| Formula | Space group | System | Functional | Remark | Result |
|---|---|---|---|---|---|
| bixbyite indium oxide | - | (201) slab, outermost layer a half-occupied layer of O, subsurface O (out of InO<sub>2</sub>), In, InO (out of InO<sub>2</sub>), a half-occupied layer of O and O | r²SCAN | - | outer atoms move out from slab middle (O) -0.16 Å |
| PrErH<sub>2</sub>Cl<sub>4</sub> | P-6m2 | erbium-on-praseodymium antisite defect (Er<sub>Pr</sub>) | r2SCAN+rVV10 with HSE06 band edges | Its formation energy is below zero at every Fermi level, so either the crystal takes up this defect in bulk, or a competing phase that would limit it isn't listed; 4f levels left out | transition level above valence band (+1/0) 1.06 eV; transition level below conduction band (+1/0) 3.94 eV |